- SrCa₂AgN [No. 123]: r2SCAN+rVV10 reflectance at 450 nm 34 %, reflectance at 550 nm 21 %, reflectance at 633 nm 18 %, reflectance at 650 nm 17 %
- Pd2ZrSi [Cmcm]: DFT (r2SCAN) N_4d(E_F) of Pd in states/(eV·Pd atom) 0.32, N_4d(E_F) of Zr in states/(eV·Zr atom) 0.97, N_3p(E_F) of Si in states/(eV·Si atom) 0.46
- ScAsS [No. 129]: DFT (r2SCAN) volume per atom 18.2 Å^3/atom
- PrNi₂Sb₂ [No. 129]: DFT (r2SCAN) Sb 5p orbital occupancy per atom 3.6, band center ε_5p − E_F of occupied Sb states -3.91 eV
- Sr₂RhIrSi₂ [No. 115]: r2SCAN+rVV10 reflectance at 450 nm 33 %, reflectance at 550 nm 42 %, reflectance at 633 nm 48 %, reflectance at 650 nm 50 %
- GaCrGeO₆ [No. 102]: r2SCAN+U Ge 4s orbital occupancy per atom 0.6, band center ε_4s − E_F of occupied Ge states -8.19 eV, Ge 4p orbital occupancy per atom 0.9, band center ε_4p − E_F of occupied Ge states -5.23 eV, O 2p orbital occupancy per atom 4.9, band center ε_2p − E_F of occupied O states -3.28 eV
- Na₂Hg₂PoO₆ [No. 12]: r2SCAN shifted to the HSE06 gap direct absorption onset at α = 1 μm⁻¹ 3.08 eV, calculated excess of the optical onset over the energy gap 0.33 eV, direct absorption onset at α = 10 μm⁻¹ 3.68 eV, α at 589 nm (direct transitions only) 0.00 per μm, theoretical maximum power conversion efficiency of a 0.5 μm thick solar cell from direct absorption 3.2 %
- LaAuPb [No. 194]: DFT (r2SCAN) position of the reflectivity dip 420 nm, reflectivity at the dip wavelength 41 %